Calculated properties

monoclinic Mg4GeS6 [Cc, #9] by HSE -> calculated band gap 3.18 eV
trigonal LiInThCl6 [P-31c, #163] by r2SCAN+rVV10 shifted to the HSE06 gap -> refractive index at 589 nm (across c) 1.84, refractive index at 589 nm (along c) 1.85